Within r²SCAN, the (023) surface of Zr3BeO (space group Cmcm) is found to have a work function of 3.81 eV.
The (110) surface of LuRu (space group Pm-3m) was studied in r²SCAN, where its work function equals 3.96 eV.